DFT results

hexagonal Os [P6<sub>3</sub>/mmc], glide on (0001) with slip vector 1/3[1-100], normal strain of +3% across the plane (positive = tensile), σ<sub>⊥</sub> held at the resulting value and its work included by r2SCAN meta-GGA (remark: not checked against measurements) → γ<sub>usf</sub> with in-plane atomic positions held fixed and relaxation along the plane normal 1033 mJ/m², u<sub>max</sub>/u<sub>slip</sub> on the γ-line, with relaxation only perpendicular to the slip plane 0.54, theoretical shear strength from the maximum slope of the γ-surface slip path, with relaxation only perpendicular to the slip plane 20.22 GPa, γ-surface energy at the full slip vector, atoms relaxed only perpendicular to the slip plane 621 mJ/m²
hexagonal CdSe [P6<sub>3</sub>mc], glide on (10-10) with slip vector 1/3[-12-10], interlayer distance across the slip plane: 2.51 Å by r2SCAN meta-GGA (remark: not checked against measurements) → unstable stacking fault energy γ<sub>usf</sub> with in-plane relaxation also allowed 471 mJ/m², fraction of the full slip at which the generalized stacking fault energy peaks, also relaxed laterally 0.5
hexagonal Ti [P6<sub>3</sub>/mmc], glide on (0001) with slip vector 1/3[1-100], compressed by 3% perpendicular to the plane, with the work term for that constant stress included by LDA on r²SCAN geometries (remark: not checked against measurements) → γ<sub>usf</sub> with in-plane atomic positions held fixed and relaxation along the plane normal 422 mJ/m², γ-surface energy at the full slip vector, atoms relaxed only perpendicular to the slip plane 361 mJ/m²
hexagonal GaAs [P6<sub>3</sub>mc], glide on (10-10) with slip vector 1/3[-12-10], interlayer distance across the slip plane: 2.31 Å by LDA on r²SCAN geometries (remark: not checked against measurements) → γ<sub>usf</sub> with in-plane atomic positions held fixed and relaxation along the plane normal 1184 mJ/m²
orthorhombic Cu<sub>3</sub>Ge [Pmmn], shear displacement by [010] across the (201) plane, interplanar spacing at the slip plane 1.47 Å, lattice parameters b < c < a by PBEsol on r²SCAN geometries (remark: not checked against measurements) → γ<sub>usf</sub> with in-plane atomic positions held fixed and relaxation along the plane normal 1302 mJ/m²
hexagonal Re [P6<sub>3</sub>/mmc], glide on (11-22) with slip vector 1/3[-1-123] by RPBE on r²SCAN geometries (remark: not checked against measurements) → γ<sub>usf</sub> with in-plane atomic positions held fixed and relaxation along the plane normal 2763 mJ/m²
hexagonal GaN [P6<sub>3</sub>mc], glide on (11-22) with slip vector 1/3[-1-123], interlayer distance across the slip plane: 1.02 Å by LDA on r²SCAN geometries (remark: not checked against measurements) → γ<sub>usf</sub> with in-plane atomic positions held fixed and relaxation along the plane normal 3410 mJ/m²
cubic Au [Fm-3m], glide on (110) with slip vector 1/2[1-10] by RPBE on r²SCAN geometries (remark: not checked against measurements) → γ<sub>usf</sub> with in-plane atomic positions held fixed and relaxation along the plane normal 255 mJ/m²
hexagonal InN [P6<sub>3</sub>mc], glide on (0001) with slip vector 1/3[1-100], glide-set plane, 2% in-plane biaxial tension by PBEsol on r²SCAN geometries (remark: not checked against measurements) → γ<sub>usf</sub> with in-plane atomic positions held fixed and relaxation along the plane normal 1293 mJ/m², γ-surface energy at the full slip vector, atoms relaxed only perpendicular to the slip plane 93.5 mJ/m²
cubic Al [Fm-3m], glide on (111) with slip vector 1/2[1-10] by RPBE on r²SCAN geometries (remark: not checked against measurements) → γ<sub>usf</sub> with in-plane atomic positions held fixed and relaxation along the plane normal 319 mJ/m²
BN [P63mc], slip by 1/3[-12-10] on (10-10), between atomic planes 1.47 Å apart by r2SCAN meta-GGA (remark: not checked against measurements; the true top may lie between two points) → unstable stacking fault energy γ<sub>usf</sub> with in-plane relaxation also allowed 4050 mJ/m², fraction of the full slip at which the generalized stacking fault energy peaks, also relaxed laterally 0.5
tetragonal WSi<sub>2</sub> [I4/mmm], shear displacement by [100] across the (011) plane, cut at d = 1.00 Å, normal strain ε<sub>⊥</sub> = +3% (tension positive), with the work term of the constant normal stress included by LDA on r²SCAN geometries (remark: not checked against measurements) → γ<sub>usf</sub> with in-plane atomic positions held fixed and relaxation along the plane normal 1585 mJ/m²
cubic AlFe [Pm-3m], shear displacement by [001] across the (110) plane by PBEsol on r²SCAN geometries (remark: not checked against measurements) → γ<sub>usf</sub> with in-plane atomic positions held fixed and relaxation along the plane normal 1582 mJ/m²
Ge [Fd-3m], slip by 1/2[1-10] on (111), in the shuffle set, with 2×10²⁰ free electrons per cm³ by LDA on r²SCAN geometries (remark: not checked against measurements) → γ<sub>usf</sub> with in-plane atomic positions held fixed and relaxation along the plane normal 1195 mJ/m²
NiGe [Pnma], slip by [010] on (001), between atomic planes 1.00 Å apart, axes b < a < c by LDA on r²SCAN geometries (remark: not checked against measurements) → unstable stacking fault energy γ<sub>usf</sub> with in-plane relaxation also allowed 1239 mJ/m²
InSb [F-43m], slip by 1/2[1-10] on (110) by r2SCAN meta-GGA (remark: not checked against measurements) → γ<sub>usf</sub> with in-plane atomic positions held fixed and relaxation along the plane normal 884 mJ/m², u<sub>max</sub>/u<sub>slip</sub> on the γ-line, with relaxation only perpendicular to the slip plane 0.5, theoretical shear strength from the maximum slope of the γ-surface slip path, with relaxation only perpendicular to the slip plane 6.29 GPa
tetragonal In [I4/mmm], glide on (011) with slip vector 1/2[11-1] by LDA on r²SCAN geometries (remark: not checked against measurements) → γ<sub>usf</sub> with in-plane atomic positions held fixed and relaxation along the plane normal 77.1 mJ/m²
hexagonal Zn [P6<sub>3</sub>/mmc], glide on (11-22) with slip vector 1/3[-1-123] by LDA on r²SCAN geometries (remark: not checked against measurements) → unstable stacking fault energy γ<sub>usf</sub> with in-plane relaxation also allowed 545 mJ/m²
cubic InAs [F-43m], glide on (111) with slip vector 1/2[1-10], shuffle-set slip, 2×10²⁰ conduction electrons per cubic centimeter by r2SCAN meta-GGA (remark: not checked against measurements) → γ<sub>usf</sub> with in-plane atomic positions held fixed and relaxation along the plane normal 847 mJ/m², u<sub>max</sub>/u<sub>slip</sub> on the γ-line, with relaxation only perpendicular to the slip plane 0.5, theoretical shear strength from the maximum slope of the γ-surface slip path, with relaxation only perpendicular to the slip plane 6.57 GPa
hexagonal Ru [P6<sub>3</sub>/mmc], glide on (0001) with slip vector 1/3[1-100], compressed by 3% perpendicular to the plane, with the work term for that constant stress included by r2SCAN meta-GGA (remark: not checked against measurements) → γ<sub>usf</sub> with in-plane atomic positions held fixed and relaxation along the plane normal 1255 mJ/m², u<sub>max</sub>/u<sub>slip</sub> on the γ-line, with relaxation only perpendicular to the slip plane 0.57, theoretical shear strength from the maximum slope of the γ-surface slip path, with relaxation only perpendicular to the slip plane 22.76 GPa, γ-surface energy at the full slip vector, atoms relaxed only perpendicular to the slip plane 846 mJ/m²
rhombohedral Al<sub>2</sub>O<sub>3</sub> [R-3c], glide on (01-12) with slip vector 1/3[2-1-10], interlayer distance across the slip plane: 1.35 Å by PBEsol on r²SCAN geometries (remark: not checked against measurements; a relaxation didn't converge; the crystal came apart on this path, so it's no barrier to slip) → γ<sub>usf</sub> with in-plane atomic positions held fixed and relaxation along the plane normal 4388 mJ/m²
orthorhombic PtSi [Pnma], shear displacement by [010] across the (101) plane, interplanar spacing at the slip plane 1.53 Å, lattice parameters b < a < c by PBEsol on r²SCAN geometries (remark: not checked against measurements) → γ<sub>usf</sub> with in-plane atomic positions held fixed and relaxation along the plane normal 829 mJ/m²
GaSb [F-43m], slip by 1/2[1-10] on (110) by LDA on r²SCAN geometries (remark: not checked against measurements) → unstable stacking fault energy γ<sub>usf</sub> with in-plane relaxation also allowed 915 mJ/m²
tetragonal MoSi<sub>2</sub> [I4/mmm], glide on (110) with slip vector 1/2[1-11], interlayer gap 2.20 Å at the cut, pre-compressed by 3% along the slip-plane normal, stress held constant and its work counted by RPBE on r²SCAN geometries (remark: not checked against measurements) → γ<sub>usf</sub> with in-plane atomic positions held fixed and relaxation along the plane normal 2440 mJ/m²